DFT results

In5Ga3Se5S3 in P3m1, neutral In vacancy (site 4 of 5), 48-atom cell | r2SCAN+D3(BJ) (remark: doubtful: the moment doesn't fit the electron count, so bands are partly filled on this k-mesh) | total magnetic moment per cell: 0.875 μ_B | largest single-site spin moment (m_max): 0.090 μ_B
GaAlTeS in P3m1, Sb incorporated on the Te sublattice, 1-in-9 replacement | rVV10 (remark: doubtful: the moment doesn't fit the electron count, so bands are partly filled on this k-mesh) | total magnetic moment per cell: 0.555 μ_B | largest single-site spin moment (m_max): 0.079 μ_B